CaNi2Zn3 (P6/mmm) / DFT-r2SCAN / Ca-3d N(EF) per eV per Ca atom: 0.36 / Ni-3d N(EF) per eV per Ni atom: 0.57 / Zn-3d N(EF) per eV per Zn atom: 0.013
Ba3AlSb3 (Cmce), 121Sb Mössbauer spectrum / r²SCAN+rVV10 / site-averaged isomer shift δIS (rel. to InSb): 1.04 mm/s
Rb5H4At (C2/m) / r²SCAN+rVV10 / me*: 1.20 mₑ
Al6Am4O12Te (I-43m) / DFT-r2SCAN / electron occupation of the 2p subshell per oxygen atom: 5.1 / band center ε_2p − E_VBM of occupied O states: -6.26 eV / electron occupation of the 5s subshell per tellurium atom: 1.6 / band center ε_5s − E_VBM of occupied Te states: -11.69 eV / electron occupation of the 5p subshell per tellurium atom: 4.5 / band center ε_5p − E_VBM of occupied Te states: -3.30 eV
LaIrIn3 (Pnma) / DFT-r2SCAN / electron occupation of the 5d subshell per lanthanum atom: 2.1 / occupied La 5d band centre relative to EF: -2.27 eV / electron occupation of the 4f subshell per lanthanum atom: 0.2 / occupied La 4f band centre relative to EF: -1.38 eV / electron occupation of the 5d subshell per iridium atom: 8.1 / occupied Ir 5d band centre relative to EF: -2.51 eV
Y2InGe (P21/m) / DFT-r2SCAN / wavelength of the reflectance dip: 600 nm / reflectance at the dip minimum: 40 %
MgCu4P2 (P42/mnm) / DFT-r2SCAN / mean atomic volume: 13.5 Å3/atom
Sc6Co7Al16 (Fm-3m) / DFT-r2SCAN / bulk modulus: 131 GPa
AgMgUS4 (Imma) / DFT-r2SCAN / electron occupation of the 4d subshell per silver atom: 9.8 / band center ε_4d − E_VBM of occupied Ag states: -2.82 eV / electron occupation of the 6d subshell per uranium atom: 2.6 / electron occupation of the 5f subshell per uranium atom: 2.8 / band center ε_5f − E_VBM of occupied U states: -0.88 eV / electron occupation of the 3p subshell per sulfur atom: 4.7
Pd6GaAl (Cmmm) / DFT-r2SCAN / ωp: 4.49 eV / vF,rms: 5.30 ×10⁵ m/s / ρ·λ: 13.8 ×10⁻¹⁶ Ω m² / ωp,min: 4.24 eV / maximum Drude plasma frequency: 4.65 eV / resistivity–mean free path product along the best axis: 12.3 ×10⁻¹⁶ Ω m²
La8CuGe5 (I-4) / DFT-r2SCAN / ωp: 0.95 eV / vF,rms: 1.13 ×10⁵ m/s / ρ·λ: 64.9 ×10⁻¹⁶ Ω m² / ωp,min: 0.67 eV / maximum Drude plasma frequency: 1.06 eV / resistivity–mean free path product along the best axis: 51.9 ×10⁻¹⁶ Ω m²
ScHfAs2 (I41/amd) / DFT-r2SCAN / shortest Hf–As bond length: 2.71 Å / shortest Sc–As bond length: 2.71 Å